First-principles data

| Crystal | Case | Theory | Result |
|---|---|---|---|
| cubic perovskite TaKO3 | +1.2% shear strain between [001] and [110] | DFT-r2SCAN | energy relative to the unstrained cell 0.616 meV/atom; shear stress 1.292 GPa |
| wurtzite CdTe | -0.5% uniaxial strain along [0001] | DFT-PBEsol | energy relative to the unstrained cell 0.190 meV/atom; uniaxial stress, positive in tension -0.268 GPa |